With PET-OMat-S (machine-learned potential), we obtain for a (010) slab of WMo2C3 (tungsten molybdenum carbide) [Cm, #8] (5.8 Å thick film) a specific surface energy of 3.46 J m-2.